Relaxed structures from a DFT study of interstitial O near the interface of amorphous HfO2 on amorphous InGaZnO4

They can include metastable forms and reference structures, such as a clean host or a free molecule. Learned potentials proposed many of the starting structures, and made any amorphous part.

A periodic cell (Ga40Hf80In40O321Zn40, charge +2), relaxed in HSE06:
521
Lattice="11 11 0 -11 11 0 0 0 26.3517" pbc="T T T"
O -4.954 8.411 0.129
O 6.094 8.389 0.068
O -3.125 12.068 0.071
O 7.931 12.166 0.091
In 1.757 9.347 0.166
In -9.317 9.316 0.267
O 4.345 5.75 0.426
O 4.367 16.742 0.442
O -5.794 11.082 0.47
O 5.104 11.115 0.482
Ga 0.87 4.328 0.692
O -7.587 8.291 0.676
O 3.449 8.306 0.666
Ga 0.836 15.367 0.674
O -0.669 16.578 0.843
In -1.3 2.102 0.947
O -0.573 5.65 0.931
Zn 5.079 13.037 0.916
In -1.459 13.134 0.874
Zn -5.744 13.009 1.006
O 0.171 8.047 1.114
O 0.158 18.96 1.153
Zn 6.902 7.291 1.492
O -3.33 9.76 1.528
Zn -4.002 7.523 1.621
O 7.421 9.933 1.631
O -3.808 5.385 1.705
In 5.024 9.48 1.674
O -3.828 16.317 1.666
In -6.148 9.552 1.798
In -1.262 9.59 1.835
O 0.995 10.239 1.926
O -10.281 10.286 1.893
In -9.097 12.023 1.882
O 1.817 16.425 1.921
In -1.42 20.513 1.88
O 0.7 2.792 1.955
O 1.833 5.307 1.985
Zn 7.348 11.806 1.972
In 1.794 12.092 1.997
O 0.737 13.9 1.993
Zn -3.695 11.576 2.068
Ga -2.007 5.495 2.249
In 3.585 6.619 2.179
O -7.35 13.158 2.194
O 3.525 13.164 2.16
Ga -2.019 16.487 2.187
In 3.651 17.606 2.21
O -2.313 18.445 2.241
O -2.202 7.437 2.346
Ga 0.581 6.713 2.38
O -4.391 13.369 2.432
Ga 0.649 17.797 2.492
O -1.811 3.633 2.642
O -1.607 11.745 2.579
O 6.252 13.259 2.578
O -1.804 14.626 2.647
O 5.354 7.695 2.735
O 9.251 11.873 2.697
O -5.64 7.736 2.8
O -7.772 10.462 2.792
Zn 2.826 14.863 2.811
Zn 2.999 3.788 2.907
Zn -4.822 15.179 2.959
Zn 6.285 15.229 2.987
O 1.918 7.716 3.119
O 3.437 10.095 3.107
O 1.996 18.832 3.133
O -5.14 10.817 3.376
O 4.494 15.748 3.449
O 4.508 4.93 3.495
Ga -9.301 9.635 3.547
O -0.551 5.881 3.633
O -0.596 16.946 3.589
Ga 1.459 9.442 3.657
O 5.442 10.811 3.721
Zn -6.729 11.938 3.693
Zn 4.669 12.801 3.701
In 0.138 3.839 3.774
In 0.036 14.874 3.794
O -0.582 9.287 3.901
Zn -2.89 13.466 3.908
O -0.859 20.261 3.911
O -9.783 11.585 4.106
O 1.3 11.618 4.113
Zn 8.361 13.484 4.08
O 4.238 10.214 4.25
O -3.346 5.984 4.538
In -1.869 7.584 4.513
O 1.915 15.077 4.531
O -3.383 16.974 4.526
In -1.959 18.565 4.512
O 2.009 3.967 4.582
In 10.204 11.277 4.6
In -0.776 11.405 4.595
In 5.728 7.146 4.709
In -5.211 7.19 4.781
Ga -4.149 10.367 4.822
O 3.69 17.739 4.912
O 3.643 6.861 4.988
O -3.68 8.645 4.962
O 7.197 8.633 4.953
Ga 6.832 10.358 5.009
O -4.272 14.299 5.053
O 6.852 14.283 5.051
O -0.814 2.641 5.177
O -2.823 11.69 5.18
O -0.812 13.623 5.184
O 8.163 11.639 5.268
O -8.916 9.408 5.394
O -7.25 12.662 5.39
O 3.821 13.094 5.406
O 1.984 9.384 5.475
In 3.632 15.703 5.524
In 3.6 4.859 5.572
Ga -3.718 4.841 5.93
Ga -3.776 15.83 5.922
In -8.964 11.578 6.084
In 2.07 11.662 6.065
Zn -5.591 13.145 6.096
Ga 2.991 18.953 6.056
Ga 2.998 8.027 6.204
O -5.357 5.586 6.317
O 5.612 5.641 6.317
O -5.003 11.061 6.308
Zn 5.458 13.238 6.266
O -1.062 7.493 6.445
O 5.968 11.129 6.429
O -1.119 18.478 6.446
O -0.037 10.778 6.476
O -0.034 21.693 6.493
O -6.247 8.434 6.651
O 4.733 8.496 6.786
Zn 0.379 8.805 6.783
Zn 0.379 19.742 6.773
Ga -0.347 3.033 6.943
Ga -0.36 14.039 6.936
Ga -3.264 11.954 7.069
Ga 7.773 11.98 7.16
O 1.809 18.396 7.324
O 0.097 4.747 7.403
O -2.635 4.89 7.416
Ga -6.117 10.101 7.434
O 0.054 15.755 7.411
O -2.69 15.884 7.406
O 1.82 7.424 7.451
O 1.011 1.891 7.576
O 3.288 4.492 7.577
Ga -1.2 6.085 7.579
Ga 4.871 10.145 7.555
O 1.041 12.941 7.555
O 3.294 15.5 7.565
Ga -1.255 17.081 7.589
Zn -5.471 6.942 7.732
Zn 5.558 6.98 7.746
O -7.855 10.669 7.682
O 3.134 10.759 7.677
O -4.517 13.223 7.697
O -1.775 2.151 7.775
O -1.801 13.154 7.752
O 6.542 13.267 7.783
O -2.539 10.566 8.031
Zn 1.748 5.6 8.135
O 8.471 10.56 8.08
Zn 1.742 16.591 8.068
In 10.422 11.347 8.438
In -0.619 11.377 8.421
O -3.835 7.282 8.685
O 7.188 7.293 8.708
O 0.586 9.54 8.812
O 0.604 20.494 8.828
In -3.201 14.438 8.933
In -3.159 3.487 8.982
O -5.25 10.385 8.997
Zn 2.038 2.252 9.147
O 5.762 10.435 9.098
Zn 2.037 13.263 9.15
Ga -8.617 9.978 9.247
Ga 2.359 10.005 9.244
Ga 4.208 4.526 9.268
O 4.51 6.429 9.265
O -0.731 6.661 9.32
In -3.449 9.19 9.255
In 7.568 9.191 9.312
Ga 4.193 15.532 9.265
O 4.503 17.422 9.267
O -0.762 17.654 9.327
Zn -5.498 12.355 9.441
Zn 5.525 12.41 9.526
O -7.056 13.672 9.54
O 3.949 13.681 9.546
O -7.369 8.886 10.011
O 3.638 8.921 9.972
O -4.894 15.475 10
O 6.119 15.478 10.019
O 2.405 5.393 10.114
Ga -0.098 8.328 10.055
O 2.386 16.389 10.099
Ga -0.102 19.306 10.075
O -8.855 11.459 10.249
O 2.147 11.474 10.262
O -3.831 12.943 10.283
O 7.212 12.966 10.324
O -0.91 11.898 10.377
O 10.114 11.881 10.385
Ga 3.158 7.145 10.533
O -1.925 3.962 10.607
In -4.675 6.596 10.552
In 6.323 6.592 10.56
O -1.728 9.008 10.576
O -2.003 14.952 10.61
Ga 3.148 18.121 10.553
O -1.718 20.003 10.615
Ga -1.357 5.7 10.79
Ga -1.392 16.679 10.784
O 1.369 2.748 10.931
O 1.36 13.752 10.93
O 1.4 7.917 11.052
O -4.519 8.772 11.076
O 6.47 8.769 11.102
Ga -6.097 9.813 11.118
Ga 4.909 9.85 11.109
O 1.387 18.883 11.076
O -5.981 11.639 11.275
O 5.025 11.68 11.341
In -2.664 11.683 11.376
In 8.375 11.688 11.404
Zn 0.641 11.62 11.549
Ga 1.707 4.4 11.632
O -2.821 6.429 11.6
Zn -10.336 11.603 11.558
In -7.616 12.838 11.557
In 3.365 12.852 11.577
Ga 1.688 15.406 11.627
O -2.834 17.431 11.616
Zn 6.76 14.343 11.736
Zn -4.23 14.36 11.697
O 0.018 5.229 11.907
O -6.461 6.728 11.868
O 4.537 6.733 11.866
O -0.016 16.205 11.903
O 3.475 14.924 12.145
O 3.489 3.91 12.151
In -1.119 3.257 12.492
In -2.415 8.448 12.525
In -1.152 14.253 12.49
O 0.287 9.956 12.554
In -2.413 19.443 12.557
O 0.299 20.949 12.571
O -6.764 9.406 12.8
O 4.215 9.408 12.776
Ga 4.453 5.226 12.888
Ga 1.051 8.333 12.948
O -3.076 13.175 12.892
O 7.949 13.182 12.914
Ga 4.448 16.227 12.893
O -2.9 10.507 13.007
O 8.098 10.506 13.021
Ga 1.049 19.32 12.963
O -0.221 1.561 13.18
O -0.233 12.569 13.18
O -4.823 15.534 13.152
O 6.171 15.532 13.161
O -0.612 7.492 13.338
O -8.362 12.018 13.305
O 2.623 12.022 13.316
O 2.009 6.712 13.442
O -0.615 18.483 13.357
Zn -5.468 8.27 13.52
Zn 5.52 8.269 13.488
O 2.004 17.698 13.453
O 1.153 3.912 13.585
O 1.152 14.915 13.588
Zn -3.248 5.803 13.715
Zn -3.257 16.803 13.726
O -3.763 7.639 13.82
O 7.222 7.64 13.837
Zn -0.729 10.725 13.944
O -1.611 4.626 13.987
Zn 10.287 10.722 13.96
O -1.621 15.619 13.998
Hf 0.231 5.741 14.12
Zn -7.739 10.326 14.148
Zn 3.262 10.33 14.139
Hf 0.223 16.728 14.131
Hf 1.435 2.118 14.461
Hf 1.421 13.123 14.467
Hf -3.577 11.979 14.631
Hf 7.431 11.98 14.64
O 4.253 5.526 14.712
O 1.841 8.864 14.737
O 4.251 16.522 14.719
O 1.844 19.856 14.747
O -5.342 13.267 15.081
O 5.66 13.269 15.088
Hf 2.988 7.154 15.26
O -6.284 8.209 15.341
O 4.717 8.219 15.324
Hf 2.984 18.144 15.271
O -2.037 10.897 15.386
O 8.973 10.9 15.393
Hf -5.338 15.246 15.402
Hf 5.666 15.247 15.405
O -10.329 11.318 15.513
O 0.66 11.321 15.512
O -3.657 5.203 15.669
O -4.911 10.839 15.723
O 6.093 10.841 15.729
O -2.564 13.366 15.717
O 8.448 13.37 15.721
O -3.663 16.203 15.682
O 1.647 5.68 15.814
O -8.119 13.619 15.839
O 2.87 13.618 15.845
O 1.643 16.672 15.826
O 0.113 2.793 15.932
O -0.797 6.025 15.904
O 0.095 13.796 15.937
O -0.801 17.016 15.914
O 3.346 10.744 16.049
O -7.653 10.742 16.055
Hf -1.817 4.287 16.191
Hf -1.82 15.278 16.201
Hf -6.477 12.265 16.523
Hf 4.522 12.265 16.525
Hf -0.988 1.168 16.575
Hf -1 12.161 16.572
Hf -9.688 9.737 16.715
Hf 1.315 9.742 16.708
Hf -5.16 9.049 16.785
Hf 5.843 9.045 16.774
O -3.485 8.059 16.934
O 7.519 8.057 16.943
O 2.406 7.866 17.132
O -0.19 8.268 17.132
O 2.401 18.861 17.142
O -0.194 19.264 17.142
O -5.617 15.294 17.339
O 5.391 15.303 17.343
Hf 0.598 6.416 17.43
Hf 0.593 17.412 17.441
Hf 1.76 3.35 17.47
Hf 1.758 14.353 17.477
O -0.119 4.345 17.642
O -0.121 15.343 17.655
O -0.525 10.608 17.821
O 10.477 10.608 17.822
O -5.905 7.421 17.925
O 5.096 7.418 17.916
O -2.69 4.634 17.961
O -5.154 12.476 18.042
O 5.846 12.479 18.044
O -2.692 15.628 17.972
Hf -1.956 8.762 18.131
Hf -1.955 19.761 18.145
Hf -4.261 6.115 18.16
Hf -4.255 17.115 18.156
O -1.666 1.99 18.293
O 2.259 10.266 18.35
O -1.666 12.986 18.297
O -7.531 13.284 18.255
O 3.469 13.288 18.256
O -8.744 10.262 18.355
O 2.101 5.147 18.541
O -5.904 9.932 18.525
O 5.103 9.931 18.516
O -3.041 10.406 18.564
O 7.962 10.408 18.574
O 2.098 16.15 18.551
O 1.034 1.979 18.653
O 1.035 12.984 18.663
Hf -7.459 8.507 19.012
Hf 3.548 8.507 19.005
Hf -5.789 14.217 19.143
Hf 5.209 14.222 19.147
O -2.88 7.196 19.198
O -2.879 18.192 19.208
Hf -1.176 3.792 19.294
O -0.409 6.133 19.315
Hf -1.175 14.782 19.305
O -0.411 17.134 19.327
Hf -1.333 11.423 19.638
Hf 9.663 11.428 19.636
O -5.16 5.295 19.709
O 1.675 7.772 19.685
Hf -4.694 11.257 19.74
Hf 6.308 11.259 19.742
Hf -8.449 11.847 19.674
Hf 2.554 11.848 19.675
O -5.161 16.292 19.705
O 1.666 18.776 19.696
O -1.018 8.936 19.976
O -1.022 19.948 19.989
O -4.171 13.512 20.169
O 6.829 13.517 20.171
Hf 1.377 5.765 20.355
O -6.452 12.276 20.371
O 4.553 12.284 20.371
Hf 1.376 16.77 20.367
O -2.354 4.794 20.547
O -8.026 9.924 20.625
O 2.994 9.924 20.611
O -10.493 11.178 20.616
O 0.516 11.168 20.612
O -2.352 15.784 20.56
O -1.301 2.209 20.733
O 0.423 4.033 20.719
O -6.747 7.605 20.665
O 4.268 7.605 20.664
O -1.29 13.197 20.743
O 0.423 15.037 20.728
O -6.831 14.831 20.789
O 4.161 14.839 20.788
Hf -1.747 6.717 20.898
O -2.898 11.175 20.919
O 8.104 11.186 20.929
Hf -1.746 17.704 20.91
Hf 0.805 9.122 21.018
Hf 0.805 20.128 21.031
O -5.024 9.931 21.442
O 5.988 9.927 21.442
O -8.734 12.995 21.385
O 2.27 12.993 21.389
Hf 4.668 5.718 21.578
Hf 4.668 16.73 21.589
Hf -3.48 3.569 21.721
O 0.162 7.03 21.74
Hf -3.495 14.567 21.726
O 0.156 18.034 21.753
Hf 0.371 2.238 21.851
O -3.103 7.841 21.865
Hf 0.38 13.245 21.865
O -3.095 18.839 21.878
O 2.545 5.931 21.97
O 2.535 16.936 21.988
Hf -6.822 9.227 22.248
Hf 4.185 9.225 22.233
O -4.495 5.227 22.288
Hf -6.882 13.327 22.308
Hf 4.121 13.346 22.305
O -4.498 16.231 22.29
Hf -3.117 9.788 22.384
Hf 7.906 9.788 22.386
O 2.077 8.687 22.596
O -0.95 9.558 22.581
O 2.06 19.693 22.624
O -0.952 20.575 22.6
O -6.971 11.23 22.846
O 4.046 11.23 22.83
O -2.058 5.67 22.867
O -4.842 13.434 22.889
O 6.164 13.451 22.894
O -2.059 16.663 22.89
O -5.921 7.402 23.089
O 5.088 7.404 23.104
O -2.26 2.883 23.197
O 4.14 4.281 23.205
O -2.282 13.901 23.206
O 4.142 15.296 23.204
Hf 1.522 6.959 23.416
Hf 1.517 17.959 23.436
O 0.584 0.819 23.456
O 0.411 3.394 23.513
O 0.586 11.831 23.468
O 0.404 14.401 23.522
Hf -3.768 6.748 23.561
Hf -3.763 17.744 23.568
O -2.494 11.15 24.01
O -3.765 8.792 24.116
O 7.266 8.807 24.126
O 8.497 11.135 24.067
Hf -1.312 4.432 24.291
O -7.752 13.115 24.299
O 3.247 13.123 24.286
Hf -1.297 15.406 24.308
Hf -0.615 10.425 24.36
Hf 10.398 10.436 24.383
O -7.037 9.275 24.504
O 3.948 9.275 24.511
Hf -3.662 12.972 24.533
Hf 7.338 13.039 24.546
O 0.088 6.035 24.595
O -4.884 11.32 24.576
O 6.113 11.366 24.626
O 0.078 17.037 24.614
O 2.939 6.341 24.684
O 2.942 17.354 24.702
Hf 4.104 11.252 24.84
O -5.136 5.874 24.885
O 0.611 8.647 24.875
Hf -6.88 11.24 24.869
O -5.132 16.835 24.885
O 0.552 19.662 24.927
Hf 1.203 2.084 24.974
Hf 1.209 13.051 25.011
Hf 3.99 4.353 25.161
Hf 3.972 15.394 25.161
O -2.525 6.434 25.275
Hf -6.438 7.444 25.319
Hf 4.553 7.41 25.284
O -2.56 17.419 25.285
O -2.836 3.711 25.463
O -2.762 14.597 25.548
Hf -0.849 7.305 25.84
Hf -3.74 10.029 25.789
Hf 7.27 10.072 25.771
O -5.459 14.089 25.765
O 5.529 14.126 25.77
O -0.167 0.819 25.934
O -0.299 3.369 25.917
O -1.699 9.281 25.887
O -0.274 14.311 25.919
Hf -0.881 18.274 25.882
O 2.244 3.689 25.991
O 9.259 9.315 26.026
O -0.18 11.771 25.971
O 2.238 14.709 25.998
O -8.615 11.364 26.13
O 2.379 11.399 26.099
Zn -4.196 4.856 26.24
Zn -4.181 15.749 26.2
